Simulation summary

NbZrHf2O8 (space group Pmm2), +2.4% strain applied along the [001] axis by DFT-PBE (remark: doubtful) -> density of states within about 0.4 eV of the Fermi level 0.262 states/eV per atom
LaBi2 (space group Cmce) by optB88-vdW (remark: doubtful) -> density of states within about 0.4 eV of the Fermi level 0.447 states/eV per atom
Ti2ZrHf3N6 (space group P-1), under biaxial strain of +0.8% in the (001) plane by DFT-PBEsol (remark: doubtful: it relaxed to a cell whose proportions differ from the given one's by over 8%) -> density of states within about 0.4 eV of the Fermi level 0.364 states/eV per atom, energy relative to the unstrained cell 2.105 meV/atom, mean in-plane stress, positive in tension 3.768 GPa
VBiSe2Te2 (space group P2/m) by PBE+D3(BJ) -> density of states within about 0.4 eV of the Fermi level 0.559 states/eV per atom, largest spin moment on one atom 1.135 μB
ordered Sn0.5Si0.25Ge0.25S2 (space group Pmmm) by DFT-PBEsol -> density of states within about 0.4 eV of the Fermi level 0.192 states/eV per atom
Mo3P (space group I-42m), -2.25% strain applied along the [001] axis by r2SCAN+D3(BJ)-ATM -> density of states within about 0.4 eV of the Fermi level 0.647 states/eV per atom
WHfO4 (space group P21/c) by WC -> density of states within about 0.4 eV of the Fermi level 0.555 states/eV per atom
Ge3Cd3STe5 (space group Pmmm) by DFT-PBE (remark: doubtful) -> density of states within about 0.4 eV of the Fermi level 0.143 states/eV per atom
ScRu2 (space group P63/mmc) by DFT-PBE -> density of states within about 0.4 eV of the Fermi level 1.035 states/eV per atom
ordered Hf0.5Zr0.5Mo2N3 (space group R3), under biaxial strain of +0.8% in the (0001) plane by DFT-PBE -> density of states within about 0.4 eV of the Fermi level 0.438 states/eV per atom, energy relative to the unstrained cell 2.404 meV/atom, mean in-plane stress, positive in tension 4.567 GPa
NiCo11Mo2Ta2 (space group Amm2) by DFT-PBEsol -> density of states within about 0.4 eV of the Fermi level 0.907 states/eV per atom, spin polarisation near the Fermi level -6.98 %, largest spin moment on one atom 0.336 μB
Co12TaTi3 (space group R-3m) by DFT (LDA) -> density of states within about 0.4 eV of the Fermi level 1.242 states/eV per atom
Ti3ZrNb2N6 (space group P3m1) by DFT-PBEsol -> density of states within about 0.4 eV of the Fermi level 0.421 states/eV per atom
Sc3AlB2N6 (space group Amm2) by DFT-r2SCAN -> density of states within about 0.4 eV of the Fermi level 0.129 states/eV per atom
ordered Ga1.5Al1.5N2As (space group Pmm2), +2% uniaxial deformation along [010], cell otherwise fixed by DFT-PBEsol -> density of states within about 0.4 eV of the Fermi level 0.141 states/eV per atom, energy relative to the unstrained cell 2.787 meV/atom, uniaxial stress, positive in tension 3.171 GPa
Cu5Ir5YNa (space group Cmm2) by DFT-PBE -> density of states within about 0.4 eV of the Fermi level 0.679 states/eV per atom